Simulation summary

- rhombohedral Bi2Te3 [R-3m]: r²SCAN+rVV10 density ρ 7.59 g/cm³, E_hull (compound itself excluded from the hull) -64 meV/atom, cohesion energy 2.79 eV per atom [experiment: density 7.7 g/cm³ (300 K), cohesive energy 2.34 eV per atom (heats of formation)]
- BiSc2Se5 [C2/m]: r²SCAN+rVV10 density ρ 5.49 g/cm³, E_hull (compound itself excluded from the hull) 57 meV/atom, cohesion energy 4.38 eV per atom
- Mg2ZnTe3 [Cmc21]: r²SCAN density ρ 4.29 g/cm³, E_hull (compound itself excluded from the hull) 12 meV/atom, cohesion energy 2.84 eV per atom
- RuPoBr6 [P1]: r²SCAN+rVV10 density ρ 5.11 g/cm³, E_hull (compound itself excluded from the hull) 40 meV/atom, cohesion energy 2.67 eV per atom
- Sr4Ni3O9 [P321]: r²SCAN+U density ρ 5.55 g/cm³, E_hull (compound itself excluded from the hull) -5 meV/atom
- Pt2Ga2Te5 [P-3m1]: r²SCAN+rVV10 density ρ 8.23 g/cm³, E_hull (compound itself excluded from the hull) 22 meV/atom, cohesion energy 3.86 eV per atom, N(E_F) 0.23 per eV per atom
- Au2RuO5 [P21/m]: r²SCAN density ρ 8.00 g/cm³, E_hull (compound itself excluded from the hull) 68 meV/atom, cohesion energy 3.89 eV per atom, N(E_F) 0.29 per eV per atom
- SrRh2Se4 [Pnma]: r²SCAN density ρ 6.86 g/cm³, E_hull (compound itself excluded from the hull) 56 meV/atom, cohesion energy 4.24 eV per atom
- SrCuScF6 [P-62m]: r²SCAN density ρ 4.55 g/cm³, E_hull (compound itself excluded from the hull) 175 meV/atom, cohesion energy 5.12 eV per atom
- Mg3Ti5N4 [P63/mmc]: r²SCAN density ρ 3.91 g/cm³, cohesion energy 5.29 eV per atom, N(E_F) 0.511 per eV per atom
- Y3WN5 [Pnma]: r²SCAN density ρ 6.25 g/cm³, E_hull (compound itself excluded from the hull) 19 meV/atom, cohesion energy 6.45 eV per atom
- CaYCo2C2 [P-4m2]: r²SCAN density ρ 4.76 g/cm³, E_hull (compound itself excluded from the hull) 114 meV/atom, cohesion energy 5.30 eV per atom, N(E_F) 0.51 per eV per atom
- AuAsO3 [Pnna]: r²SCAN density ρ 5.31 g/cm³, E_hull (compound itself excluded from the hull) 128 meV/atom, cohesion energy 3.72 eV per atom
- Ti3MnZn2N [Fd-3m]: PBEsol density ρ 6.37 g/cm³, E_hull (compound itself excluded from the hull) 110 meV/atom, N(E_F) 0.70 per eV per atom
- NaZnAl2N3 [Pbca]: r²SCAN density ρ 3.80 g/cm³, E_hull (compound itself excluded from the hull) 31 meV/atom, cohesion energy 4.40 eV per atom
- TiTa2O7 [I-4m2]: r²SCAN+rVV10 density ρ 6.65 g/cm³, E_hull (compound itself excluded from the hull) 34 meV/atom, cohesion energy 7.33 eV per atom
- VFeSn [Cm]: r²SCAN density ρ 8.05 g/cm³, cohesion energy 4.04 eV per atom, N(E_F) 0.488 per eV per atom
- GdBrCl [Pm]: r²SCAN+rVV10 density ρ 5.28 g/cm³, E_hull (compound itself excluded from the hull) 64 meV/atom, cohesion energy 4.50 eV per atom
- SrScZrN3 [P21/m]: r²SCAN density ρ 5.44 g/cm³, E_hull (compound itself excluded from the hull) 42 meV/atom, cohesion energy 6.04 eV per atom
- PdHf2O6 [P321]: r²SCAN density ρ 8.73 g/cm³, E_hull (compound itself excluded from the hull) 48 meV/atom, cohesion energy 6.40 eV per atom
- Sc2VFe3 [P63/mmc]: r²SCAN density ρ 5.59 g/cm³, E_hull (compound itself excluded from the hull) 5 meV/atom, cohesion energy 4.58 eV per atom, N(E_F) 0.74 per eV per atom
- WRe4C2N [P-6m2]: r²SCAN density ρ 17.90 g/cm³, E_hull (compound itself excluded from the hull) 96 meV/atom, cohesion energy 7.36 eV per atom, N(E_F) 0.23 per eV per atom
- Na4SnTe4 [P-421c]: r²SCAN density ρ 3.93 g/cm³, E_hull (compound itself excluded from the hull) -24 meV/atom, cohesion energy 2.72 eV per atom [experiment: Na4SnTe4 (orthorhombic, P212121): density 4.097 g/cm³ (X-ray density)]
- La2MgNiO5 [C2/c]: r²SCAN+U density ρ 6.39 g/cm³, E_hull (compound itself excluded from the hull) 98 meV/atom